amorphous Ga-Zn oxide (Ga:Zn = 1:1), Zn atom (bonded to 4 O; to 3 O without the defect; 2.55 Å from the defect) at interstitial H (charge -1; as a hydroxyl; nearest metals Zn at 2.4 Å, Zn at 2.4 Å, Zn at 2.5 Å, Zn at 2.6 Å and Ga at 2.7 Å) by DFT-r2SCAN (remark: such values missed their lab check; a learned potential made the glass; metals trap two of the electrons; includes a lasting rearrangement of the glass) -> ⁶⁷Zn quadrupolar coupling constant C_Q -27.5 MHz, EFG asymmetry parameter η 0.71
SiO2(101) (α-cristobalite, 4.9 NH2 nm⁻²), surface N atom (bonded to 2 H, and to O of the adsorbate; donating an H bond to N; 0.7 Å above the adsorbate-free surface's top heavy atom) beside reacted O3 (split into H2NO (with NH2 from the slab, with no bond to the surface) and O2 (on Si)), adsorbate coverage of 0.61 per nm² by HSE06 ΔSCF on r2SCAN+rVV10 geometries (remark: its lab check passed, but had no case like this; one of several forms of this termination; the surface is metastable, as it has a lower form; other products may be lower) -> binding energy E_b of the nitrogen 1s level with respect to the vacuum level of the surface without adsorbates (calibrated to one measured line) 405.11 eV
gallium phosphide, Mo at the Ga position, spin state with total moment 2 μB for defect charge +1 and 1 μB for defect charge 0 by HISS (remark: such values missed their lab check) -> E_rel (q = +1, from the q = 0 geometry) 0.10 eV, Huang–Rhys factor on the q = +1 potential energy surface, starting from the q = 0 structure 3.6, effective phonon energy ħΩ in charge state +1, along the +1/0 configuration coordinate 24 meV, E_rel (q = 0, from the q = +1 geometry) 0.10 eV, Huang–Rhys factor on the q = 0 potential energy surface, starting from the q = +1 structure 3.5, effective phonon energy ħΩ in charge state 0, along the +1/0 configuration coordinate 25 meV
Si(111), with one OH on each top Si atom, ordered monolayer of the aminosilane C10H17NSi (O-H* + R-SiMe2(NMe2) → O-SiMe2R* + HNMe2, R = phenyl), molecules packed at 2.23 per nm², 2 to a cell by rev-vdW-DF2 (remark: this kind of calculation missed its lab check; such changes were mostly too negative) -> coating-induced vacuum level shift without band bending -0.33 eV
magnesium and hafnium co-doped GaN, hexagonal BN-like polymorph with planarity enforced, 8.33% and 8.33% of cation sites respectively, lattice-matched in plane to wurtzite (0001), biaxially strained by 0%, one SQS supercell (Ga40Mg4Hf4N48) by r2SCAN+rVV10 -> effective number of nearest neighbors of Ga 3.1, average bond length l_av of Ga 1.860 angstrom, effective number of nearest neighbors of Mg 3.5, average bond length l_av of Mg 1.986 angstrom, effective number of nearest neighbors of Hf 4.0, average bond length l_av of Hf 2.023 angstrom
the gas-phase dissociative ionization e⁻ + TeH(hmds) → Te(hmds)⁺ + H + 2 e⁻, hmds: bis(trimethylsilyl)amido by ωB97M-V//ωB97X-D3(BJ) (remark: not checked against measurements) -> thermochemical threshold at 0 K 9.81 eV
OOH adsorbed on the Ir(111) surface precovered with 7.8 × 10^14 CO/cm², surface cell area 1.03 nm² by rev-vdW-DF2 (remark: the layer rearranges into a higher form than its reference, and a lower one may exist; an adsorbed state may be short-lived) -> minimum adsorbate–surface O–Ir distance 2.15 angstrom, oxygen–oxygen bond length in the adsorbate 1.51 angstrom, d_O–H of the adsorbed species 0.98 angstrom
H interstitial near the o-Hf0.5Zr0.5O2(100)/a-Al2O3 interface, site 6.4 Å deep in the orthorhombic Hf0.5Zr0.5O2 from interface 1, bound to 1 O (charge +1) or to 1 Hf + 2 Zr (charge -1) by DFT-r2SCAN (remark: one site in one model; the same calculation in HSE06 missed its lab check) -> CTL (+1/-1) relative to the o-Hf0.5Zr0.5O2 VBM 3.07 eV
one F atom replacing one O atom in a-InGaZnO4 at a reduced density of 5.24 g/cm³, average over sites by DFT-HSE06 (remark: a learned potential made the glass; not checked against measurements) -> Fermi level, counted upwards from the conduction band minimum, at which the ion takes two electrons and parts into a neutral O vacancy and a distant ion (charge +1) 0.43 eV
gaseous SbHF2, name: difluorohydridoantimony by G0W0@ωB97X-D3(BJ)//ωB97X-D3(BJ) -> binding energy of the occupied level numbered 1 from the HOMO, degenerate sets counted once 11.0 eV
CCF3(ads) → CCF2(ads) + F(ads) on the Rh(100) surface by rev-vdW-DF2 (remark: this method missed its lab check) -> activation barrier relative to the adsorbed reactant 0.97 eV
gas-phase dissociation B(iPr)3 → B(iPr)2 + iPr by PBE0-D3(BJ)//ωB97X-D3(BJ) (remark: not checked against measurements) -> bond dissociation energy D_0 3.89 eV
saddle point of the gas-phase In(CH3)3 + HN(CH3)2 → In(N(CH3)2)(CH3)2 + CH4 protolysis step, reaction path with spin multiplicity 1 by ωB97X-D3(BJ) -> d(H–C) of the forming bond 1.41 angstrom, Mayer bond order of the incipient H···C bond 0.54
GaAs(110), with one OH on each top Ga and one H on each top As, Al atom (in C2H6Al; bonded to 2 C, and to 2 O of the surface) of the adsorbed product of the step O-H* + AlMe3 → O-AlMe2* + CH4, coverage 0.74 per nm² by r2SCAN+rVV10 (remark: the surface is metastable, as it has a lower form; the product may have lower forms) -> bond length d(Al-C) 1.98 angstrom, minimum Al–O bond distance to the substrate 1.76 angstrom, largest Al(adsorbate)–O(surface) bond distance 1.94 angstrom, height z (z = 0 at the top heavy atom of the adsorbate-free surface) 1.1 angstrom
magnesium oxide, Li-N pair (Li_{Mg}–N_{O}), charge +3, spin 1/2, about Cs symmetry, nucleus: Mg with 6 O at 2.03 to 2.42 Å, 3.23 Å from the atom with the most spin, mean of 2 alike by DD-PBE0 on HSE06 geometries -> ²⁵Mg quadrupolar coupling constant C_Q 8.14 MHz, spin-up minus spin-down electron count in the atom's Voronoi cell 0.001 electrons
amorphous In-Ga-Zn oxide (In:Ga:Zn = 3:2:1), Ga atom (bonded to 5 O; 3.98 Å from the defect) at an O vacancy holding one H (charge +1; as H on metal; the missing O was bonded to 2 In, 1 Ga and 1 Zn; nearest metals Ga at 1.8 Å, Zn at 2.1 Å, In at 2.2 Å, In at 2.5 Å and In at 3.4 Å) by DFT-r2SCAN (remark: such values missed their lab check; a learned potential made the glass) -> quadrupole interaction constant C_Q of the ⁷¹Ga nucleus -13.5 MHz, EFG asymmetry parameter η 0.12